Simulation summary

formula; symmetry; case; theory; remark; result
hexagonal intermetallic Au3Cu3Ga(0001) surface; #176; 6.7 Å thick film; SevenNet-0 (machine-learned potential); -; specific surface energy 0.76 J/m²
monoclinic intermetallic Pd6CuGa5(001) surface; #10; 6.1 Å thick film; PBEsol; -; work function φ 4.71 eV
RaPtBr6; R-3m; -; HSE06; -; "density ρ 5.487 g/cm³; ⟨dNN⟩ 2.590 Å; length of lattice vector a 10.64 Å; c-axis length 8.332 Å; mean shortest distance from Br to any other atom 2.476 Å"
monoclinic palladium gold tin arsenide (Pd3Au2SnAs2); #8; -; mBEEF; doubtful: it includes the strain energy of another functional's geometry; formation energy per atom -0.28 eV atom⁻¹
TiAu4; C2/m; -; r²SCAN+rVV10; -; electronic DOS in a window of about ±0.4 eV centered on the Fermi energy 0.676 states/eV per atom
triclinic Na10Pd5S9O; #1; middle dopant–dopant configuration; HSE12; doubtful: it includes the strain energy of another functional's geometry; pair interaction energy (negative = attractive) -0.077 eV
orthorhombic ordered ZnS0.5Se0.5; #26; -; HSE06; -; "theoretical width of the largest electronic gap close to EF 2.685 eV; theoretical E_LUMO − E_HOMO 2.685 eV"
hexagonal potassium indium oxide (KInO2); #194; (11-20) slab, 5.0 Å thick film; HSE06; -; specific surface energy 0.87 J/m²